Calculated properties

At the transition-state theory on rev-vdW-DF2//r2SCAN+rVV10 level, the reaction O-H* + Ti(C5Me5)(OMe)3 → O-Ti(C5Me5)(OMe)2* + MeOH (first ligand exchange) on α-cristobalite SiO2(101) with a single-silanol density of 4.9 nm⁻² (periodic cell with a 1.63 nm² cross section) (remark: r2SCAN+rVV10 missed its lab check on barriers) shows a common logarithm of the rate coefficient in s⁻¹ for reaction from the adsorbed state at T = 100 °C of 9.4, a common logarithm of the rate coefficient in s⁻¹ for reaction from the adsorbed state at T = 200 °C of 10.1, a common logarithm of the rate coefficient in s⁻¹ for reaction from the adsorbed state at T = 300 °C of 10.6 and a common logarithm of the rate coefficient in s⁻¹ for reaction from the adsorbed state at T = 400 °C of 10.9. According to transition-state theory on RPBE//r2SCAN+rVV10, the reaction O-AlMeCl* + O3 → O-AlCl(OOOMe)* (oxidant's insertion; following O-H* + AlMe2Cl → O-AlMeCl* + CH4; the grafted Al is bonded to one O and two OH of the surface) on (0001)-oriented α-Al2O3 with a hydroxylated surface, 15.3 bridge-bonded OH per nm² (1.37 nm² slab cell) (remark: not checked against measurements; a barrierless path may exist; a higher saddle may lie on the way; its electronic state is in doubt; one determinant describes ozone poorly; the saddle covers only a later part of the step) has a log10(k/s⁻¹) from the start of the reaction path at 100 °C of 9.8, a log10(k/s⁻¹) from the start of the reaction path at 200 °C of 10.1, a log10(k/s⁻¹) from the start of the reaction path at 300 °C of 10.4 and a log10(k/s⁻¹) from the start of the reaction path at 400 °C of 10.5. According to transition-state theory on HSE06-D3(BJ)//r2SCAN+rVV10 with a ωB97M-V cluster correction, the etch step (*Ge)(*GeH)Ge(OH)2 + H2O(g) + NH3(g) → (*Ge)Ge(OH)3 + *GeH2 + NH3(g) (H2O breaking the Ge-Ge chain bond, with NH3 as the proton's relay; once the site has reacted with 1 H2O) on Ge(110), with one H on each top Ge atom (1.36 nm² cell) (remark: r2SCAN+rVV10 missed its lab check on barriers) has a common logarithm of the rate coefficient in s⁻¹ for crossing the barrier from the adsorbed state at 25 °C of -16.6, a common logarithm of the rate coefficient in s⁻¹ for crossing the barrier from the adsorbed state at 250 °C of -4.3 and a common logarithm of the rate coefficient in s⁻¹ for crossing the barrier from the adsorbed state at 600 °C of 2.3. According to transition-state theory on r2SCAN+rVV10, the reaction SiHCl2* → SiCl2* + H* (decomposition of an adsorbed fragment; the group's H moves to a surface Si atom that is three or more bonds from its site, and its Si atom bonds to a surface Si atom that is bonded to its site) at neighbouring atoms of two dimers in one row (Si-SiHCl2 and Si-H) on Si(001)-(2×1) with no spectator adsorbates around the reaction site (2.36 nm² slab cell) (remark: this method missed its lab check on barriers; a lower path may exist; the reference surface isn't in its lowest form; the reference surface relaxed to a lower form) has a log10 of the rate constant in s⁻¹ at 400 °C of 5.2, a log10 of the rate constant in s⁻¹ at 600 °C of 7.0, a log10 of the rate constant in s⁻¹ at 800 °C of 8.2 and a log10 of the rate constant in s⁻¹ at 1000 °C of 9.0. According to transition-state theory on r2SCAN+rVV10, the reaction N-Ta(NMe2)4* + N2H4 → N-Ta(NMe2)3(NHNH2)* + HNMe2 (co-reactant's ligand exchange; following N-H* + Ta(NMe2)5 → N-Ta(NMe2)4* + HNMe2; the grafted Ta is bonded to one NH of the surface) on β-phase Si3N4(0001) at coverages of 6.0 NH2 nm⁻² and 6.0 NH nm⁻² (periodic cell with a 1.50 nm² cross section) (remark: this method missed its lab check on barriers; a higher saddle may lie on the way) has a common logarithm of the rate coefficient in s⁻¹ for reaction from the adsorbed state at T = 100 °C of -2.7, a common logarithm of the rate coefficient in s⁻¹ for reaction from the adsorbed state at T = 200 °C of 0.5, a common logarithm of the rate coefficient in s⁻¹ for reaction from the adsorbed state at T = 300 °C of 2.6 and a common logarithm of the rate coefficient in s⁻¹ for reaction from the adsorbed state at T = 400 °C of 4.1.